DFT results

Task: estimate the HSE06 result for Zn2MgSi2O7 [P-421m].
Answer: theoretical band gap 4.1 eV

Task: estimate the r2SCAN result for AgCuHgSnTe4 [I-4].
Answer: volume 32 Å³ per atom

Q: What does HSE12s give for TiRh [P4/mmm] (+1.5% uniaxial strain along [001]) (remark: doubtful: the average over energy may be far from the value at the Fermi level itself, and can even change the other way)?
A: The density of states within about 0.2 eV of the Fermi level is 0.745 states/eV per atom.

Q: What does evGW0@r2SCAN give for Cs2AuI3Br2 [P-1]?
A: The theoretical band gap is 1.0 eV.

Task: estimate the r2SCAN result for ordered V3Te0.5Se0.5 [R-3].
Answer: theoretical band gap 0.0 eV

Q: What does HSE06 give for RbNa2AgO2 [I4/mmm]?
A: The theoretical band gap is 3.1 eV.

Task: estimate the BLYP result for CsRbOsO4 [I-4].
Answer: theoretical band gap 1.2 eV

Task: estimate the r2SCAN result for Ni12AlP3 [P4/mmm].
Answer: density of states within about 0.4 eV of the Fermi level 0.735 states/eV per atom

Task: estimate the PBEsol result for CeCoSb2 [P4/nmm] (+0.8% biaxial strain in the (110) plane).
Answer: volume 22 Å³ per atom

Q: What does PBEsol give for CuCa2GaTe4 [I-42m]?
A: The volume is 34 Å³ per atom.

Task: estimate the rev-vdW-DF2 result for CrFCl2 [Immm].
Answer: formation energy -1.7 eV per atom

Task: estimate the SCAN+rVV10 result for C2N4O4S3 [C2/c] (at 1.5 GPa).
Answer: hole mass (harmonic mean over directions) 3.016 m_e

Task: estimate the PBEsol+DMFT result for Rh3P2 [P-4m2].
Answer: theoretical band gap 0.0 eV

Task: estimate the r2SCAN result for AlAsO4 [C2221].
Answer: mean electron effective mass 0.53 electron masses

Task: estimate the PBEsol+DMFT result for Co4Ni3 [I4/mmm].
Answer: largest lasting moment of a d shell in the paramagnet 0.858 μB, largest instantaneous moment of a d shell 1.629 μB and mass enhancement of the quasiparticles 2.249

Q: What does BLYP give for Zr8Ru3Pd [P4/mmm]?
A: The density of states within about 0.4 eV of the Fermi level is 0.833 states/eV per atom.

Task: estimate the WC result for Co2CrGaO6 [R3] (-0.8% biaxial strain in the (0001) plane).
Answer: net magnetic moment 0.3 μB per atom

Task: estimate the MACE-MPA-0 (machine-learned potential) result for Mg7Sn [P-6m2].
Answer: formation energy 0.0 eV per atom

Task: estimate the HSE06 result for beta-Mo2N.
Answer: theoretical band gap 0.0 eV
In experiments on Mo2N (phase not stated), the band gap is 0 eV (a metal, no gap).

Q: What does rSCAN give for Li4SiGeS6 [Cm] (+1.5% biaxial strain in the (001) plane)?
A: The theoretical band gap is 1.7 eV.

Task: estimate the HSE06 result for Ca3Sc2O6 [I4/mmm].
Answer: theoretical smallest direct gap 4.412 eV and hole mass (harmonic mean over directions) 1.183 m_e

Q: What does r2SCAN+D3(BJ) give for HfH2Te2 [C2/m] (remark: doubtful)?
A: The volume is 25 Å³ per atom.

Task: estimate the rev-vdW-DF2 result for montroydite (HgO) [Pnma] (-0.75% uniaxial strain along [100]).
Answer: mean electron effective mass 1.05 electron masses

Task: estimate the MACE-MPA-0 (machine-learned potential) result for Ni2CuAl3 [P3m1].
Answer: lowest optical phonon at the zone centre (negative if imaginary) 64.29 cm⁻¹